Bi3Ni2 in P-3m1, trigonal
functional: AM05
remark: doubtful: it includes the strain energy of another functional's geometry
heat of formation: 0.15 eV per atom

ordered Ga0.4Al0.6P in Imm2, orthorhombic
functional: LDA
remark: doubtful: it includes the strain energy of another functional's geometry
heat of formation: -0.52 eV per atom

Ga4SbAs2P in P-42m
functional: PBE+D3
heat of formation: -0.31 eV per atom

C5Ge3Si5Sn3 in P3m1, trigonal
functional: vdW-DF
remark: doubtful: it includes the strain energy of another functional's geometry
heat of formation: 0.47 eV per atom

IrCuGe2 in Pnnm
functional: PET-OMat-S (machine-learned potential)
heat of formation: -0.15 eV per atom

Ga2PSb in Pmm2
functional: SevenNet-0 (machine-learned potential)
heat of formation: -0.23 eV per atom

LaMgO4Sc in I4mm, tetragonal
functional: r2SCAN
heat of formation: -3.30 eV per atom

Co3PtSi8 in Pmmm, orthorhombic
functional: LDA
heat of formation: -0.57 eV per atom

ordered Hf0.25Zr0.75Si in Pmm2, orthorhombic
functional: PBE
heat of formation: -0.54 eV per atom

Bi2NiO6Sn in Cm, monoclinic
functional: PBEsol
remark: not the ground state; doubtful: it includes the strain energy of another functional's geometry
heat of formation: -1.23 eV per atom

Nb5Si3 in P63/mcm
functional: MACE-MPA-0 (machine-learned potential)
heat of formation: -0.61 eV per atom
observed: Nb5Si3 (I4/mcm): formation enthalpy = -486 kJ/mol, or -0.629 eV/atom (298 K)

normal spinel Fe2O4Ti
functional: PBE
heat of formation: -1.81 eV per atom
observed: formation enthalpy = -1497.5 kJ/mol (ulvöspinel, 298 K)

spinel CoNi2O4 in Fd-3m
functional: PBE+U
heat of formation: -1.21 eV per atom

Cr3F12K2Li in R-3m, rhombohedral
functional: PBE+U
heat of formation: -3.09 eV per atom

BiCsSeTe in Pmm2, orthorhombic
functional: SevenNet-l3i5 (machine-learned potential)
heat of formation: -0.59 eV per atom

CuS in Fm-3m, cubic
functional: PBEsol
heat of formation: -0.16 eV per atom
observed: CuS (covellite, P63/mmc): formation enthalpy = -53.1 kJ/mol, or -0.275 eV/atom (298.15 K)